First-principles data

Fe5Ge [P-3m1] was studied in LDA+SOC, where its magnetic moment equals 1.69 μB/atom.

Within WC, Ni8AuCoSn2 [No. 156] is found to have a magnetic moment of 0.21 μB/atom.

Within PBEsol, Ti5Cu6Al [No. 71] (-0.8% (010) biaxial strain) is found to have a magnetic moment of 0.30 μB/atom.

Fe2Co2Al3Si [P4/mmm] (+2% uniaxial strain along [001]) was studied in r2SCAN, where its magnetic moment equals 0.22 μB/atom.